Computed values

formula  case  method  shortest B-Co bond length between adsorbate and surface [Å]
BH3 on the bare cobalt (0001) surface  1.19 intact molecules per nm²  RPBE  2.08